1. CoLiK2H6 (space group P-3m1, #164): r²SCAN shifted to the HSE06 gap refractive index at long wavelengths 1.67, electronic permittivity 2.78, refractive index at 589 nm 1.70, birefringence at long wavelengths 0.045, birefringence at 589 nm 0.052, Abbe number 33